Q: What does LDA give for ordered Sn0.25Si0.25Ge0.5 [Cm, monoclinic] (+2% [100] uniaxial strain, lateral dimensions fixed)?
A: The mean NN distance is 2.460 angstrom, the shortest bond length from Sn to its first coordination sphere is 2.577 angstrom and the longest Sn–neighbour distance in the first coordination sphere is 2.649 angstrom.

Q: What does GW (G0W0 from PBE) give for aluminum nitride [P6_3/mmc, hexagonal]?
A: The computed band gap is 6.4 eV.
Experiment gives AlN (2H, P63mc) a band gap of 6.2 eV (300 K).

Q: What does PBEsol give for cubic cesium strontium bromide [Pm-3m, cubic]?
A: The νH is 0.301, the longitudinal acoustic velocity (polycrystalline average) is 2.868 km/s, the polycrystalline transverse sound velocity is 1.530 km/s and the θD from elastic constants is 147.4 K.

Task: estimate the PBE result for Zr3Si5C8 [P3m1, trigonal] (+1% [0001] uniaxial strain) (remark: doubtful).
Answer: average electronic part of the relative permittivity 13.29 and static refractive index n(0) averaged over directions 3.645

Task: estimate the revPBE result for CuCo2Ni [R-3m, rhombohedral].
Answer: net spin moment 1.0 μB/atom

Task: estimate the r2SCAN result for MgNb3 [Pm-3n, cubic] (remark: doubtful: it includes the strain energy of another functional's geometry).
Answer: E_form 0.3 eV/atom

Q: What does PBE+D3 give for ordered Cd0.5Hg0.5S0.75Te0.25 [P3m1, trigonal]?
A: The E_form is -0.4 eV/atom.

Task: estimate the SevenNet-l3i5 (machine-learned potential) result for CoPdF4 [Cmmm, orthorhombic].
Answer: VRH shear modulus G 12.78 GPa and VRH Young's modulus 36.94 GPa

Q: What does PBE give for Ba3Ni4Ge12Si4 [I4/mmm, tetragonal]?
A: The E_form is -0.3 eV/atom.

Task: estimate the PBE result for magnesium silicon arsenide [R-3m, rhombohedral] ((0001) in-plane biaxial strain of +3%, no out-of-plane cell relaxation).
Answer: lowest Γ-point phonon frequency excluding acoustic modes (imaginary reported as negative) 100.6 cm⁻¹

Q: What does LDA+SOC give for an atomically thin sheet of MoW2S6?
A: The ionization potential is 5.9 eV.

Task: estimate the HSE03 result for ordered In0.75Ga0.25Te0.5Se0.5 [P3m1, trigonal] (+0.5% [1-100] uniaxial strain).
Answer: computed smallest direct gap 0.632 eV